When the (10-10) surface of Mg4PBr5 (space group P-62m) (20.4 Å film) is calculated with DFT (PBE), the γ_surf is 0.1 J m⁻².

We ran PET-OMAD-S (machine-learned potential) on the (10-10) surface of 6H-ZnS (space group P63mc) (10.9 Å film) and found that its γ_surf is 0.9 J m⁻².

We ran DFT (PBEsol) on the (101) face of MgLiN (space group P42/mmc) (t_film = 11.5 Å) and found that its γ_surf is 0.8 J m⁻².

We ran DFT (PBE) on the (010) surface of AlGa5P6 (space group Cm) (5.8 Å film) and found that its γ_surf is 0.8 J m⁻².

We ran r2SCAN meta-GGA on the (100) surface of RuCuAl4 (space group I422) (8.9 Å film) and found that its γ_surf is 1.8 J m⁻².

When the (11-20) surface of 2H-ScCuO2 (space group P63/mmc) (8.1 Å film) is calculated with DFT (PBE), the γ_surf is 1.0 J m⁻².

We ran SevenNet-l3i5 (machine-learned potential) on the (010) surface of BaAu2PbO4 (space group C2/m) (9.5 Å film) and found that its γ_surf is 0.3 J m⁻².

When the (10-10) face of ZnAu (space group P63/mmc) (t_film = 3.4 Å) is calculated with SevenNet-l3i5 (machine-learned potential), the γ_surf is 0.5 J m⁻².

We ran SCAN on the (001) face of C11b WSi2 (t_film = 15.7 Å) (remark: doubtful: it includes the strain energy of another functional's geometry) and found that its γ_surf is 2.7 J m⁻².

When the (100) face of MoNb3CN2 (space group I4mm) (t_film = 6.5 Å) is calculated with PET-OMat-S (machine-learned potential), the γ_surf is 1.3 J m⁻².

When the (110) face of zinc blende BiGa (space group F-43m) (t_film = 17.9 Å) is calculated with PBE+D4 (remark: doubtful: it includes the strain energy of another functional's geometry), the γ_surf is 0.5 J m⁻².

We ran DFT (PBE) on the (11-20) surface of In3PAsSb (space group P3m1) (4.4 Å film) and found that its γ_surf is 0.3 J m⁻².

We ran DFT (PBEsol) on the (10-11) surface of TiO2 (space group P3121) (3.9 Å film) and found that its γ_surf is 0.5 J m⁻². In the lab, TiO2 (rutile, P42/mnm) shows a mean surface energy of 2.2 J/m² (calorimetry).

We ran SCAN on the (0001) face of BiLi3 (space group P63/mmc) (t_film = 16.9 Å) (remark: doubtful: it includes the strain energy of another functional's geometry) and found that its γ_surf is 0.4 J m⁻².

When the (010) face of yellow-phase PbRbI3 (t_film = 7.1 Å) is calculated with PET-OMat-S (machine-learned potential), the γ_surf is 0.1 J m⁻².

We ran DFT (PBEsol) on the (100) face of InSc2N3 (space group P21/m) (t_film = 11.1 Å) and found that its γ_surf is 2.5 J m⁻².

When the (001) face of NiNaSe2 (space group C2/c) (t_film = 7.3 Å) is calculated with DFT (PBEsol), the γ_surf is 0.5 J m⁻².

When the (11-20) surface of CuPt-ordered Ga2PAs (space group R3m) (3.9 Å film) is calculated with DFT (PBE) (remark: doubtful: it includes the strain energy of another functional's geometry), the γ_surf is 0.5 J m⁻².

We ran rVV10 on the (0001) face of Ru3W (space group P63/mmc) (t_film = 8.6 Å) (remark: doubtful: it includes the strain energy of another functional's geometry) and found that its γ_surf is 2.7 J m⁻².

We ran PET-OMAD-S (machine-learned potential) on the (11-20) face of Ge2Si3C3Sn2 (space group R3m) (t_film = 7.3 Å) and found that its γ_surf is 1.0 J m⁻².

We ran DFT (PBE) on the (010) face of SnCdAg2 (space group P21/m) (t_film = 7.2 Å) and found that its γ_surf is 0.5 J m⁻².

When the (0001) face of Y2O3 (space group R-3c) (t_film = 5.1 Å) is calculated with DFT-LDA (remark: doubtful: it includes the strain energy of another functional's geometry), the γ_surf is 1.6 J m⁻². Experimentally, Y2O3 (cubic, Ia-3) has a mean surface energy of 1.66 J/m² (surface enthalpy).

We ran MACE-MPA-0 (machine-learned potential) on the (110) face of zinc blende HgTe (t_film = 13.8 Å) and found that its γ_surf is 0.1 J m⁻².

We ran SevenNet-l3i5 (machine-learned potential) on the (010) face of ordered CdSe0.2Te0.8 (space group R3m) (t_film = 9.1 Å) and found that its γ_surf is 0.2 J m⁻².